DFT results

Task: estimate the PBEsol ΔSCF on r2SCAN+rVV10 geometries result for a surface Ru atom (bonded to 9 Ru, and to C of the adsorbate; level with the adsorbate-free surface's top heavy atom; one of 6 alike) beside reacted GaMe3 (split into CH3Ga (on Ru) and 2 × CH3 (on Ru)) on bare Ru(0001) (coverage 0.99 per nm²) (remark: its lab check passed, but had no case like this; other products may be lower).
Answer: Ru 3d5/2 core-electron binding energy (CEBE) from E_F on a scale anchored to one measured line 279.81 eV and ΔBE(Ru 3d5/2) vs. the substrate peak -0.18 eV